crystal  space group  case  theory  density of states within about 0.4 eV of the Fermi level [states/eV per atom]
La5InAl4  P4/mmm  neutral v(La) (site 3 of 3), periodic cell with 40 atoms  TM  0.667